Task: estimate the hybrid DFT (HSE06) result for Ca2Mg3CdNiS7 (space group No. 160).
Answer: computed band gap 2.6 eV

Q: What does DFT (r2SCAN) give for TiO2 (space group No. 15)?
A: The computed band gap is 4.0 eV.
When TiO2 (phase not stated) is measured, the band gap is 3.0 eV (bulk).

Q: What does hybrid DFT (HSE06) give for YMnGeO5 (space group No. 15)?
A: The computed band gap is 3.4 eV.

Q: What does hybrid DFT (HSE06) give for Tl2RaGeTe4 (space group No. 114)?
A: The computed band gap is 0.9 eV.

Q: What does DFT (r2SCAN) give for Al2IrO5 (space group No. 14)?
A: The computed band gap is 0.0 eV.

Q: What does DFT (r2SCAN) give for NbO2 (space group No. 62)?
A: The computed band gap is 0.0 eV.
In experiments on NbO2 (I41/a), the band gap is 0.88 eV.

Task: estimate the DFT (r2SCAN) result for Be13Si3B6C2 (space group P1).
Answer: computed band gap 0.3 eV

Q: What does r²SCAN+rVV10 give for Sb2B9N9HBr3 (space group No. 5)?
A: The computed band gap is 1.1 eV.